First-principles data

1. Ti$_{3}$In (space group No. 221), (111) surface plane, 7.1 Å slab: DFT (r2SCAN) work function Φ 4.28 eV
2. In$_{5}$Al (space group No. 65), (100) surface plane, 10.1 Å slab: DFT (r2SCAN) (remark: doubtful) work function Φ 3.86 eV
3. Ni$_{2}$AuCuSn$_{4}$ (space group No. 164), (10$\bar{1}$0) surface plane, 10.5 Å slab: r²SCAN+rVV10 work function Φ 4.56 eV
4. BaAgGaGe$_{2}$ (space group No. 119), (100) surface plane, 9.2 Å slab: DFT (LDA) work function Φ 3.46 eV
5. PtPdNi2 (space group R3m), (11-20) surface, 5.3 Å film: DFT (r2SCAN) work function Φ 4.75 eV
6. Mg$_{4}$Pd$_{2}$Ag$_{3}$ (space group No. 164), (10$\bar{1}$0) surface plane, 3.9 Å slab: DFT (r2SCAN) (remark: doubtful) work function Φ 3.63 eV
7. Nb2MoZn (space group P4/mmm), (110) surface, 4.6 Å film: DFT (r2SCAN) work function Φ 4.68 eV
8. ScAl$_{2}$ (space group No. 194), (10$\bar{1}$0) surface plane, 4.6 Å slab: hybrid DFT (HSE06) work function Φ 3.64 eV